a-InGaZnO₄ at a low density of 5.53 g/cm³, O atom (bonded to 1 Ga and 2 Zn at 1.83 to 1.96 Å), defect-free, melt-quenched sample 2 | HSE06 on r²SCAN geometries (remark: such values missed their lab check; a learned potential made the glass) | C_Q (e²qQ/h) of ¹⁷O 3.25 MHz